Calculated properties

| Formula | Space group | System | Method | Remark | Result |
|---|---|---|---|---|---|
| NbTi(110) | P4/nmm, no. 129 | 9.2 Å thick film | PBEsol | - | density of states within about 0.2 eV of the Fermi level 1.662 states/eV per atom |
| NpOSe | P4/nmm | (100) surface, 3.8 Å film | PBEsol+SOC | doubtful | density of states within about 0.2 eV of the Fermi level 2.215 states/eV per atom |
| Ga5Ge(010) | Cmmm, no. 65 | 17.9 Å thick film | r2SCAN | - | density of states within about 0.2 eV of the Fermi level 0.369 states/eV per atom |
| RbO2F2(100) | C2/m, no. 12 | 6.7 Å thick film | HSE06 | - | density of states within about 0.2 eV of the Fermi level 0.167 states/eV per atom |
| Nb2Ta2Ti(100) | C2/m, no. 12 | 13.4 Å thick film | HISS | - | density of states within about 0.2 eV of the Fermi level 0.862 states/eV per atom |
| TaCs2Br2I4(110) | C2/m, no. 12 | 12.9 Å thick film | HSE06 | - | density of states within about 0.2 eV of the Fermi level 0.410 states/eV per atom |
| Mn2AlSi | I4/mmm | (100) surface, 7.5 Å film | r2SCAN+rVV10 | - | density of states within about 0.2 eV of the Fermi level 0.333 states/eV per atom; spin polarisation near the Fermi level -32.76 %; largest spin moment on one atom 3.558 μB |
| Sc5SiSe4 | I4/m, no. 87 | - | optB88-vdW | - | density of states within about 0.2 eV of the Fermi level 0.519 states/eV per atom |